First-principles data

| crystal | system | method | remark | initial-state Ga 1s binding-energy shift (relative to its element's mean in the defect-free film) [eV] | initial-state Ga 1s binding-energy shift (relative to the same atom without the defect) [eV] |
|---|---|---|---|---|---|
| amorphous InGaZnO4 of low density (4.75 g/cm³) | Ga atom (bonded to 5 O; 3.44 Å from the defect) at an O vacancy (charge +2; the missing O was bonded to 1 In, 1 Ga and 2 Zn; nearest metals Zn at 2.0 Å, Ga at 2.1 Å, Zn at 2.1 Å, In at 2.9 Å and Zn at 3.1 Å) | r2SCAN meta-GGA | not checked against measurements; a learned potential made the glass; without the cell's charged background, about 0.2 eV higher per unit of positive charge; with the core hole its sign may differ | -0.11 | 0.00 |